DFT results

Compound; System; Method; Remark; (+4/+2) charge transition level above the VBM of 4H-SiC [eV]
Si on C's site near the interface of nitrided SiO2 on the polar faces of 4H-SiC; 0.7 Å into the 4H-SiC from interface 1, the Si face, (0001), of 4H-SiC against nitrided SiO2, at a site bonded to 4 Si; HISS; "one site in one model; includes a wider rearrangement of the stack; its rebonding leaves an atom further out short of a bond; not converged with the cell's size; the same calculation in HSE06 missed its lab check"; 0.24